Simulation summary

Q: What does HSE give for the Sb_Bi defect in orthorhombic bismuth chromite (1 in every 8 substituted) (remark: not the ground state)?
A: The net magnetic moment of the simulation cell (spin only) is 24 Bohr magnetons and the largest on-site spin moment is 2.597 Bohr magnetons.

Task: estimate the HSE result for Bi substituting for Zn in Ca5ZnO6 in C2/m (1 in 4).
Answer: ΔE_sub 3.74 eV

Q: What does r2SCAN-L give for Si substituting for Cr (14-fold site) in Cr in Pm-3n (1 in 32) (remark: doubtful: it includes the strain energy of another functional's geometry)?
A: The ΔE_sub is -0.55 eV.

Q: What does PET-OMAD-S (machine-learned potential) give for PbSnS₂ (0 1 0) in C2/m, monoclinic (10.3-Å-thick slab)?
A: The surface energy per unit area is 0.48 J/m².

Task: estimate the HSEsol result for NbW₂S₃TeSe₂ in Cm, monoclinic.
Answer: DOS near EF (about ±0.4 eV) 0.234 states/eV per atom

Task: estimate the r²SCAN result for ordered LaZr₀.₇₅Ti₀.₂₅Si in I-42m, tetragonal.
Answer: calculated band gap Eg 0.00 eV

Task: estimate the HSE result for LiLa₂O₃H (0 1 0) in Immm, orthorhombic (5.6-Å-thick slab).
Answer: surface energy per unit area 1.12 J/m²

Q: What does GAM give for Sr₂Si₃ in Cmcm, orthorhombic (remark: doubtful: it includes the strain energy of another functional's geometry)?
A: The formation energy per atom is -0.07 eV atom⁻¹.

Task: estimate the SOGGA result for the Nb_Al defect in A15 V₃Al (25% Nb doping).
Answer: DOS near EF (about ±0.4 eV) 1.286 states/eV per atom

Q: What does GGA-PBEsol give for Ba₂RuFeO₆ in Fm-3m, cubic (remark: not the ground state; doubtful)?
A: The DOS near EF (about ±0.4 eV) is 0.561 states/eV per atom and the spin polarization around the Fermi energy is 43.33 %.

Task: estimate the HSE result for Hf₂TaIr₅ in Pbam, orthorhombic (remark: doubtful: it includes the strain energy of another functional's geometry).
Answer: enthalpy of mixing ΔH_mix from the Pbam end members Hf₃Ir₅ and Ta₃Ir₅ -30.63 meV/atom

Task: estimate the HSE result for MgZrPtPd (1 1 0) in F-43m, cubic (6.9-Å-thick slab) (remark: doubtful: it includes the strain energy of another functional's geometry).
Answer: surface energy per unit area 1.40 J/m²

Task: estimate the AM05 result for AgCu₃ (11-20) in R-3m, rhombohedral (5.3-Å-thick slab).
Answer: DOS near EF (about ±0.2 eV) 0.357 states/eV per atom

Q: What does r2SCAN+D3(BJ) give for the neutral Vac_Cd defect (site 3 of 3) in ordered Mg₀.₂₅Cd₀.₇₅S₀.₇₅Se₀.₂₅ in P3m1, trigonal (cell size N_atoms = 32) (remark: doubtful)?
A: The net magnetic moment of the simulation cell (spin only) is 0.111 Bohr magnetons and the largest on-site spin moment is 0.042 Bohr magnetons.

Q: What does HSE give for zinc-blende gallium nitride in F-43m, cubic?
A: The calculated band gap Eg is 3.10 eV.
As measured, it has a band gap of 3.27 eV (zinc-blende, approximate value).

Q: What does HSE give for Pd7Au6Sn3 in P4/mmm?
A: The DOS near EF (about ±0.4 eV) is 0.294 states/eV per atom.

Q: What does r2SCAN+D3(BJ) give for substitutional vanadium on the hafnium site in Hf₂TiS₂Se₄ in P-3m1, trigonal (1 in every 8 substituted)?
A: The lattice parameter a is 3.619 Å, the c-axis lattice parameter is 18.02 Å, the ⟨d⟩ from the doped site to its 6 NNs is 2.556 Å and the volume change per atom is -1.702 %.

Task: estimate the DFT-LDA result for the neutral Rh_Pd defect in RhPd₃ in Pm-3m, cubic (cell size N_atoms = 32).
Answer: DOS near EF (about ±0.4 eV) 1.699 states/eV per atom

Q: What does HSE give for a neutral Mn vacancy in MnRh5Cu2 in I4/mmm (32-atom cell)?
A: The DOS near EF (about ±0.4 eV) is 0.737 states/eV per atom, the spin polarization around the Fermi energy is 26.26 %, the net magnetic moment of the simulation cell (spin only) is 7.269 Bohr magnetons and the largest on-site spin moment is 4.216 Bohr magnetons.

Q: What does rVV10 give for an ultrathin sheet of Mn₂SSe₂ in R-3m, rhombohedral (1 ML)?
A: The DOS near EF (about ±0.2 eV) is 0.520 states/eV per atom, the spin polarization around the Fermi energy is 19.94 % and the largest on-site spin moment is 3.637 Bohr magnetons.

Task: estimate the WC result for the Ce_Ti defect in cubic titanium carbide (1 in every 16 substituted).
Answer: DOS near EF (about ±0.4 eV) 0.206 states/eV per atom

Q: What does HSE give for the neutral Vac_P defect (site 6 of 6) in ordered In₀.₈₇₅Al₀.₁₂₅P₀.₇₅As₀.₂₅ in R3m, rhombohedral (cell size N_atoms = 48)?
A: The calculated occupied-unoccupied gap is 0.000 eV and the largest on-site spin moment is 0.117 Bohr magnetons.

Q: What does HSE give for La₃CoAl₃Si₂ (10-10) in P-62m, hexagonal (18.4-Å-thick slab)?
A: The DOS near EF (about ±0.2 eV) is 0.357 states/eV per atom.

Q: What does HSE give for Ti4Ga3 in Cmmm?
A: The calculated band gap Eg is 0.00 eV.

Task: estimate the GGA-PBEsol result for the neutral Vac_N defect (next to 6 Mo) in TiMo₃C₂N₂ in P3m1, trigonal (32-atom cell, μi = μi(pure element)).
Answer: formation energy 2.77 eV

Q: What does MACE-MPA-0 (machine-learned potential) give for Ni₂Co₅CuAl₈ in Amm2, orthorhombic?
A: The isotropic aggregate VS is 3.811 km/s and the Debye temperature from elastic constants is 554.8 K.

Task: estimate the TM result for the neutral Ni_Mn defect in Mn₂Ni₅Si in Pbam, orthorhombic (cell size N_atoms = 32).
Answer: DOS near EF (about ±0.4 eV) 0.641 states/eV per atom, spin polarization around the Fermi energy 2.05 %, net magnetic moment of the simulation cell (spin only) 33 Bohr magnetons and largest on-site spin moment 3.394 Bohr magnetons

Q: What does r²SCAN give for L12 VPt₃?
A: The DOS near EF (about ±0.4 eV) is 0.859 states/eV per atom, the spin polarization around the Fermi energy is 61.01 % and the largest on-site spin moment is 1.765 Bohr magnetons.
Experiment gives VPt3 (phase not stated) an ordered moment of 1 μB (for V, 1.7 K, atomically ordered).

Task: estimate the r²SCAN result for the neutral Vac_Ga defect (site 1 of 2) in In₂GaN₃ in R3, rhombohedral (24-atom cell, μi = μi(pure element)).
Answer: formation energy 7.28 eV

Task: estimate the MACE-MPA-0 (machine-learned potential) result for CuBiO₃ (1 0 0) in Pnma, orthorhombic (9.9-Å-thick slab).
Answer: surface energy per unit area 0.28 J/m²

Task: estimate the r²SCAN result for Y substituting for Am in a sheet of AmOBr (25% Y).
Answer: net magnetic moment of the simulation cell (spin only) 18 Bohr magnetons and largest on-site spin moment 6.005 Bohr magnetons

Task: estimate the SevenNet-l3i5 (machine-learned potential) result for Si substituting for Ge (next to 4 Ni, 1 Pd and 4 Pt) in PdPtNi2Ge2 in P4mm (1 in 8).
Answer: ΔE_sub -0.81 eV